DFT results

When AlCrIrRu [F-43m] is calculated with r²SCAN, the magnetic moment is 0.00 μB/atom.

When LaMg₉Sc₂ [R-3m] is calculated with r²SCAN, the magnetic moment is 0.00 μB/atom.

When NbNi₅Ti₆ [Cmmm] is calculated with r²SCAN, the magnetic moment is 0.00 μB/atom.

When CaRh [Cmcm] is calculated with r²SCAN, the magnetic moment is 0.00 μB/atom.

When Ga₂MnSc₈ [Immm] is calculated with r²SCAN, the magnetic moment is 0.00 μB/atom.

When GaMn₂Ti [P4/mmm] is calculated with r²SCAN, the magnetic moment is 0.89 μB/atom.

When Np₂S₆Tl₃V [C2/m] is calculated with r²SCAN, the magnetic moment is 0.83 μB/atom.

When CrMoPt₁₄ [P4/mmm] is calculated with r²SCAN, the magnetic moment is 0.00 μB/atom.

When Fe₃Ru [P4/mmm] is calculated with r²SCAN, the magnetic moment is 2.21 μB/atom.

We ran r²SCAN on NaO₅PTc [C2/c] and found that its magnetic moment is 0.00 μB/atom.

When GaPd₆W [P4/mmm] is calculated with r²SCAN, the magnetic moment is 0.09 μB/atom.

We ran r²SCAN+U on Ag₂CrF₉Rb₃ [P-3m1] and found that its magnetic moment is 0.27 μB/atom.

When Ba6Ca2RuIr3O18 [Cm] is calculated with r²SCAN, the magnetic moment is 0.00 μB/atom.

When MgO₆Sr₂Ta [Fm-3m] is calculated with r²SCAN, the magnetic moment is 0.10 μB/atom.

We ran r²SCAN+rVV10 on AmLi₃Te₃ [R-3] and found that its magnetic moment is 0.86 μB/atom.

When Cu(O2)F [Pmn21] is calculated with r²SCAN, the magnetic moment is 0.00 μB/atom.

We ran r²SCAN+U on FeMgNiO₉P₂ [Pnma] and found that its magnetic moment is 0.00 μB/atom.

We ran r²SCAN on LuCo5P3 [Pnma] and found that its magnetic moment is 0.11 μB/atom.

We ran r²SCAN on La9Sn3C2 [P-3m1] and found that its magnetic moment is 0.12 μB/atom.

When CrF₈Sr₂ [C2/m] is calculated with r²SCAN+U, the magnetic moment is 0.18 μB/atom.

When CoRhY₄ [C2/c] is calculated with r²SCAN, the magnetic moment is 0.03 μB/atom.

When Ti3Zn5 [I4/mmm] is calculated with r²SCAN, the magnetic moment is 0.12 μB/atom.

When Ni₃(BO₃)₂ (nickel orthoborate) [Pnnm] is calculated with r²SCAN+U, the magnetic moment is 0.00 μB/atom.

When Cu₂F₄Hg [C2/c] is calculated with r²SCAN, the magnetic moment is 0.24 μB/atom.